In2IrLi (Fm-3m) / GGA-PBEsol / density of states within about 0.2 eV of the Fermi level: 0.365 states/eV per atom / mean Fermi velocity: 8.978 10⁵ m/s / shear modulus (Hill average): 43.85 GPa / Young's modulus (Hill average): 117.2 GPa / elastic constant C11: 143.8 GPa / elastic constant C12: 106.8 GPa